Calculated properties

1. FeIr7 (Fm-3m): r²SCAN (remark: not the ground state) net magnetic moment μ 0.5 μ_B/atom